Simulation summary

At the r2SCAN+U level, the (11-1) MoO4Y surface [C2/c, #15] (terminated by half a layer of O over Mo, from the bulk band edges) shows an electron affinity of 5.63 eV.
At the r2SCAN+rVV10 level, the (001) S3SbSc surface [P2_1/m, #11] (terminated by 2 S over Sb, from the bulk band edges) shows an electron affinity of 4.82 eV.
According to r2SCAN meta-GGA, the (120) B6CLi surface [Amm2, #38] (terminated by LiB over 2 B, from the bulk band edges) has an electron affinity of 3.80 eV.
At the HSE06 hybrid DFT level, the (101) surface of SrSnO3 [Imma] (ending in Sr2O2 over O, from the bulk band edges) shows an electron affinity of 1.70 eV.